First-principles data

TASK run on V_O carrying 2 extra H atoms near the amorphous SiO2/orthorhombic Hf0.5Zr0.5O2(100) interface, in the amorphous SiO2, 0.6 Å away from interface 1 (remark: one site in one model; shallow levels aren't counted; the passivant doesn't stay bonded at the defect; includes a wider rearrangement of the stack) finished: stable charge state with the Fermi level at the VBM of orthorhombic Hf0.5Zr0.5O2 = 4 e, equilibrium defect charge state for EF at the orthorhombic Hf0.5Zr0.5O2 CBM = 0.00 e
optB88-vdW//rev-vdW-DF2 run on NbF5 adsorbed on Si-terminated NbSi2(10-12) precovered with 16.9 Nb per nm², 1.53 nm² cell (remark: the same calculation in rev-vdW-DF2 missed its lab check on clean surfaces; the surface itself rearranges; an adsorbed state may be short-lived; it may split as it lands; the layer has a lower arrangement that the search missed; the layer is metastable) finished: energy of adsorption (negative = exothermic) = -5.21 eV
DD-r²SCAN run on zinc-blende InP (F-43m), Ru on In's site, in its lowest form at each charge (remark: the spin is unsure) finished: lowest eigenvalue of the elastic dipole tensor in charge state -1, with the Fermi level at the VBM (positive for lattice expansion) = -10.9 eV, intermediate principal value of the elastic dipole tensor (positive = expansive) for charge state -1, Fermi level at the VBM = -4.9 eV, largest principal value of the elastic dipole tensor in charge state -1 with the Fermi level at the VBM (positive for lattice expansion) = -4.9 eV
harmonic transition-state theory on r²SCAN+rVV10//rev-vdW-DF2 run on dissociation of adsorbed N2H4 into 2 NH2* on Rh(211) precovered with 1.7 EtCp nm⁻², 1.78 nm² of surface per periodic cell (remark: the same calculation in rev-vdW-DF2 missed its lab check on clean surfaces' barriers; the slab's lower magnetic state isn't used) finished: log10 of the forward rate constant in s⁻¹ at 200 °C = 10.0, log10 of the forward rate constant in s⁻¹ at 300 °C = 10.6, log10 of the forward rate constant in s⁻¹ at 400 °C = 11.1, 300 °C reverse rate constant per site at unit coverages, log10(k/s⁻¹) = -11.2